First-principles data

We ran PBEsol on AlGaSb2 (space group Cm) and found that its mean nearest-neighbour (NN) distance of aluminum for a coordination number of 4 is 2.665 Å.
We ran PBE on ordered In0.6Al0.2Ga0.2As0.2Sb0.8 (space group Cm) and found that its mean nearest-neighbour (NN) distance of aluminum for a coordination number of 4 is 2.648 Å and its mean nearest-neighbour (NN) distance of gallium for a coordination number of 4 is 2.701 Å.
We ran r2SCAN on ordered In0.5Al0.25Ga0.25P0.75As0.25 (space group Amm2) and found that its mean nearest-neighbour (NN) distance of aluminum for a coordination number of 4 is 2.412 Å.
We ran PBE on ordered Al0.5In0.5P0.5As0.25Sb0.25 (space group Pmm2) and found that its mean nearest-neighbour (NN) distance of aluminum for a coordination number of 4 is 2.509 Å.
We ran PBEsol on AlIn2Ga2Sb5 (space group P1) and found that its mean nearest-neighbour (NN) distance of aluminum for a coordination number of 4 is 2.674 Å.
When Al4BP5 (space group Cm) is calculated with r2SCAN, the mean nearest-neighbour (NN) distance of aluminum for a coordination number of 4 is 2.352 Å.
When ordered In0.5Ga0.5AlO3 (space group Cm) is calculated with PBE, the mean nearest-neighbour (NN) distance of aluminum for a coordination number of 4 is 1.881 Å.
We ran r2SCAN on Al2Ga3InP6 (space group C2) and found that its mean nearest-neighbour (NN) distance of aluminum for a coordination number of 4 is 2.368 Å.
We ran PBE on Al6As5P (space group Cm) and found that its mean nearest-neighbour (NN) distance of aluminum for a coordination number of 4 is 2.464 Å.
We ran LDA on ordered In0.375Al0.5Ga0.125As (space group Amm2) and found that its mean nearest-neighbour (NN) distance of aluminum for a coordination number of 4 is 2.450 Å.
We ran PBE on beryllium aluminium oxide (BeAl2O4) (space group P21/m) and found that its mean nearest-neighbour (NN) distance of aluminum for a coordination number of 4 is 1.778 Å.
We ran r2SCAN on AlAs6Ga2In3 (space group P1) and found that its mean nearest-neighbour (NN) distance of aluminum for a coordination number of 4 is 2.474 Å.